Calculated properties

When LaYNi₂Al₄ (Amm2, orthorhombic) is calculated with r2SCAN, the calculated band gap is 0.00 eV.
When SrCa₂Cl₆ (P3̄1m, trigonal) is calculated with HSE06, the calculated band gap is 6.98 eV.